Computed values

Formula  Symmetry  System  Functional  Remark  Result
ordered Ge$_{0.25}$Si$_{0.75}$(0 0 1) surface  No. 59  10.9 Å film, hydrogen-capped  DFT-HSE06  doubtful: the cell's symmetry or starting geometry may have kept it from a lower structure  surface energy referenced to the bulk and molecular H$_{2}$ 0.566 J/m2
Ca$_{2}$Pt$_{3}$InGa$_{4}$  No. 21  -  DFT-r2SCAN  -  cell parameter a 5.965 Å; b lattice parameter 5.982 Å; c 10.96 Å
Ni$_{6}$AgS$_{8}$  No. 148  -  DFT-r2SCAN  -  cell parameter a 9.052 Å; c 10.20 Å
TaNbVW  -  (110) surface slab, about 11 Å thick, with Ti for the outermost Nb  DFT-PBEsol  -  average distance from each atom to its closest neighbor 2.667 Å; z$_{max}$ − z$_{min}$ of the atomic positions 8.819 Å; distance from a substituted site to the nearest host atom in the film 2.656 Å
FeSi-type RuSi  No. 198  Cl$_{Si}$, 1 in 16  PET-OMAD-S+D3(BJ) (machine-learned potential)  -  substitution energy E$_{sub}$ 3.77 eV
WMo2Pt  Amm2  Nb substituting for Mo (site 2 of 3), 1 in 16  N12  -  electronic DOS in a window of about ±0.4 eV centered on the Fermi energy 0.866 states/eV per atom
CrRu2  C2/m  (100) surface, 4.6 Å film  DFT-r2SCAN  -  work function Φ 4.32 eV
wolframite-type NiMoO$_{4}$  -  Ir$_{Ni}$, 1 in 4  r²SCAN+rVV10  not the ground state  total spin moment per cell 5 Bohr magnetons; maximum atom-resolved spin moment 1.610 Bohr magnetons